Computed values

We ran r²SCAN on Ti4Ta2C5 in C2/m and found that its ΔEf is -0.96 eV atom⁻¹.
When a random alloy of Sb1.75In0.25S3 in Pnma is calculated with r²SCAN+rVV10 (remark: The cell didn't keep the structure that is given, since its atoms moved up to 1.0 Å from their sites, so its values are those of a distorted form), the ΔEf is -0.35 eV atom⁻¹.
When Ta2CTeS in P3m1 is calculated with r²SCAN+rVV10, the ΔEf is -0.83 eV atom⁻¹.
We ran r²SCAN on Sc4GeTe3 in Cmmm and found that its ΔEf is -1.27 eV atom⁻¹.